Calculated properties

Calculations on a sheet of Ge2Sb4STe7 [Pm] (1 layer) with DFT-HSE06 yield a calculated band gap of 0.85 eV.